DFT results

C6H4Cl2O2 (P21/c) by r2SCAN+rVV10 => m_e* 3.90 m_0
Rb2Tl2CdF6 (C2/m) by r2SCAN shifted to the HSE06 gap => RI (long-wavelength limit) 1.64, high-frequency dielectric constant ε_∞ 2.69, n at 589 nm 1.67, Δn (long-wavelength limit) 0.013, birefringence Δn at 589 nm 0.013, Abbe number (ν_d) 30
Pt2IrS6 (C2/m) by r2SCAN+rVV10 => density of states at the Fermi level with spin-orbit coupling 0.44 per eV per atom, E_coh (SOC) 4.44 eV/atom
Sc6SnSe3S2 (C2/m) by DFT-r2SCAN => average Bader volume of Sc 11.5 Å^3, average Bader volume of Sn 33.9 Å^3, average Bader volume of Se 29.8 Å^3, average Bader volume of S 26.0 Å^3
DyRhGe2 (Immm) by DFT-r2SCAN => volume per atom 19 Å³/atom
Sr2InSn (P21/m) by DFT-r2SCAN => enthalpy of formation -0.7 eV/atom
CuMgCoO4 (Imma) by r2SCAN+U => elastic tensor component C11 324 GPa, elastic tensor component C12 102 GPa, elastic tensor component C13 156 GPa, elastic tensor component C22 306 GPa, elastic tensor component C23 166 GPa, elastic tensor component C33 254 GPa
ScRuPtGa (F-43m) by DFT-r2SCAN => Fermi-level density of states 0.10 per eV per atom
La2MgCo (P4/mmm) by DFT-r2SCAN => Fermi-level density of states 0.64 per eV per atom
PdPt3In2Te6 (P-3m1) by r2SCAN+rVV10 => ρλ along the worst axis 40.3 ×10⁻¹⁶ Ω m²
LiTlThCl6 (P-31c) by r2SCAN+rVV10 => number of electrons in occupied 6s states per Tl atom 2.0, VBM-referenced center of mass of the occupied Tl 6s partial DOS -2.70 eV, number of electrons in occupied 6p states per Tl atom 0.7, number of electrons in occupied 6d states per Th atom 2.0, number of electrons in occupied 5f states per Th atom 0.6, VBM-referenced center of mass of the occupied Th 5f partial DOS -1.60 eV
Y4PtSe3 (I4/mmm) by DFT-r2SCAN => interband ε_2 averaged over 800–2500 nm 14